Simulation summary

An O atom (bonded to 1 In, 1 Ga and 1 Zn; 2.41 Å from the defect) at an O vacancy with one H 2.2 Å away (charge -1; as H on metal; the missing O was bonded to 4 In; the metals nearest to the vacant site are In at 1.8 Å, In at 2.0 Å, In at 2.4 Å, In at 2.6 Å and In at 3.7 Å) in amorphous 3:1:1 indium-gallium-zinc oxide was studied in HSE06 on r2SCAN geometries (remark: such values missed their lab check; a learned potential made the glass; it may ionize in a larger cell; metals trap two of the electrons, and in HSE06 such forms are almost never as stable as charge +1; the sign means little, as η is near 1), where its electric quadrupole coupling constant C_Q of the O-17 nucleus equals -5.18 MHz.

An O atom (of a hydroxyl; neighbours Zn at 1.97 Å (which has 4 O), Zn at 1.97 Å (4 O), Zn at 2.10 Å (4 O); H at 0.986 Å; 0.99 Å from the defect) at interstitial H (charge +1; as a hydroxyl; nearest metals Zn at 2.4 Å, Zn at 2.5 Å, Zn at 2.6 Å, Ga at 2.9 Å and Zn at 3.2 Å) in amorphous In-Ga-Zn oxide (In:Ga:Zn = 2:1:3) was studied in HSE06 on r2SCAN geometries (remark: such values missed their lab check; a learned potential made the glass; includes a lasting rearrangement of the glass), where its electric quadrupole coupling constant C_Q of the O-17 nucleus equals -5.15 MHz and its EFG asymmetry parameter η equals 0.52.

Within LAK on r2SCAN geometries, an O atom (bonded to 3 Ga; 2.50 Å from the defect) at interstitial H (charge -1; as H on metal; nearest metals Ga at 1.6 Å, Ga at 2.3 Å, Ga at 2.4 Å, Ga at 2.9 Å and In at 3.2 Å) in amorphous indium gallium oxide with an atomic In:Ga ratio of 1:5 (remark: such values missed their lab check; a learned potential made the glass; usually not the lowest form at this charge) is found to have an electric quadrupole coupling constant C_Q of the O-17 nucleus of 6.00 MHz.

An O atom (bonded to 2 In and 2 Ga; to 2 In and 1 Ga without the defect; 2.59 Å from the defect) at an O vacancy with one H 3.6 Å away (charge -1; as H on metal; the missing O was bonded to 1 In and 2 Ga; the metals nearest to the vacant site are In at 1.5 Å, Ga at 1.7 Å, In at 2.5 Å, Ga at 3.0 Å and Ga at 3.3 Å) in amorphous indium gallium oxide with an atomic In:Ga ratio of 1:2 was studied in LAK on r2SCAN geometries (remark: such values missed their lab check; a learned potential made the glass; metals trap two of the electrons, and in HSE06 such forms are almost never as stable as charge +1; the sign means little, as η is near 1), where its electric quadrupole coupling constant C_Q of the O-17 nucleus equals -1.40 MHz.